crystal  symmetry  system  method  remark  result
Sn4Ge3Si5  Pm  -  HISS  -  computed gap between filled and empty levels 0.032 eV
TaNb$_{5}$As$_{2}$P$_{4}$  P1, triclinic  -  HISS  -  computed gap between filled and empty levels 0.000 eV
LiInI$_{4}$O$_{12}$  -  substitutional titanium impurity at the iodine site (site 2 of 2) in a sheet, 1 out of 8  HSE06 hybrid DFT  -  computed gap between filled and empty levels 3.191 eV; net spin moment of the cell 1 μB; largest spin moment on one atom 0.816 μB
In3Ga3As5Sb  Pmm2  Pb substituting for In (next to 4 As), 1 in 6  HSE06 hybrid DFT  -  computed gap between filled and empty levels 0.000 eV
CuAu-ordered CuInS2  P-4m2  Fe substituting for In, 1 in 8  BEEF-vdW  doubtful: the moment doesn't fit the electron count, so bands are partly filled on this k-mesh  computed gap between filled and empty levels 0.000 eV
CdCN$_{2}$ (cadmium cyanamide)  R$\bar{3}$m, rhombohedral  substitutional gold impurity at the cadmium site, 1 out of 8  HSE12  -  computed gap between filled and empty levels 1.590 eV; net spin moment of the cell 1 μB; largest spin moment on one atom 0.489 μB
BeH$_{2}$O$_{2}$  P2$_{1}$2$_{1}$2$_{1}$, orthorhombic  substitutional gold impurity at the beryllium site, 1 out of 8  M06-2X  -  computed gap between filled and empty levels 5.338 eV; net spin moment of the cell 1 μB; largest spin moment on one atom 0.575 μB
In$_{6}$NP$_{2}$As$_{3}$  P1, triclinic  -  HSE06 hybrid DFT  -  computed gap between filled and empty levels 0.088 eV
Sn3Si5Ge8  Pm  Bi substituting for Sn (site 1 of 3), 1 in 6  HSE06 hybrid DFT  -  computed gap between filled and empty levels 0.000 eV
α-tellurium dioxide  P4$_{1}$2$_{1}$2, tetragonal  substitutional phosphorus impurity at the oxygen site, 3.12% P doping  DSH  -  computed gap between filled and empty levels 2.092 eV; net spin moment of the cell 1 μB; largest spin moment on one atom 0.491 μB
TaNb$_{3}$P$_{4}$  P1, triclinic  -  N12  -  computed gap between filled and empty levels 0.000 eV
SnSi$_{4}$Ge$_{5}$  Imm2, orthorhombic  -  GFN1-xTB (tight binding)  -  computed gap between filled and empty levels 0.129 eV